DFT results

- MoHf₂Se₃Te₃ [P3m1]: PBEsol+DMFT largest paramagnetic-state d-shell local moment at long times 0.337 μB, maximum short-time (τ = 0) d-shell moment 1.917 μB, quasi-particle mass in units of the bare band mass 1.167
- PbSiAs2 [I-42d]: AM05 atomic volume 24.3 Å³/atom
- W₃ZrS₆Te₂ [Imm2]: r2SCAN+D3(BJ) ΔHf -0.87 eV per atom
- ordered Ga₀.₂₅Al₀.₇₅Sb₀.₂₅As₀.₇₅ [P3m1], -1.2% biaxial strain in the (0001) plane: hybrid DFT (HSE06) unit cell dimension a 4.040 Å, lattice parameter c 13.56 Å, ρ_calc 4.309 g/cm^3, average distance from each atom to its closest neighbor 2.479 Å, d_min(As–first shell) 2.461 Å, longest center-to-vertex distance in the As coordination polyhedron 2.472 Å
- Sr₂HfO₄ [I4/mmm], at 15 GPa: DFT (r2SCAN) unit cell dimension a 3.960 Å, lattice parameter c 12.37 Å, ρ_calc 7.153 g/cm^3, average distance from each atom to its closest neighbor 2.097 Å, Hf-site bond length averaged over the 6 nearest neighbours 2.005 Å
- ilmenite-type ZnTiO₃ [R3̄], +1% biaxial strain in the (0001) plane: hybrid DFT (HSE06) out-of-plane strain ε⊥ for the (0001) orientation -0.790 %
- ZnGa₂SeTe₃ [P1], P1 order with 42% unlike pairs: hybrid DFT (HSE06) ΔHf -0.55 eV per atom
- AgPS3 [Immm]: DFT-PBEsol (remark: doubtful: it relaxed to a cell whose proportions differ from the given one's by over 8%) real part of the complex refractive index at 193 nm 2.522, k (193 nm) 1.381, polarization-averaged long-wavelength refractive index 2.457
- NaCu₂VTe₄ [P4̄2m]: hybrid DFT (HSE06) ρ_calc 4.388 g/cm^3, average distance from each atom to its closest neighbor 2.607 Å, unit cell dimension a 5.941 Å, lattice parameter c 7.627 Å, Te-site bond length averaged over the 3 nearest neighbours 2.554 Å
- TaNi₅ [P6̄2m]: SevenNet-l3i5 (machine-learned potential) lowest zone-center optical phonon frequency (negative if imaginary) 124.8 cm-1
- Zr₅Au₃ [P4/mmm]: DFT (r2SCAN) ΔHf -0.47 eV per atom
- InTi4NiSe8 [F-43m]: DFT (r2SCAN) (remark: doubtful) lowest zone-center optical phonon frequency (negative if imaginary) -70.42 cm-1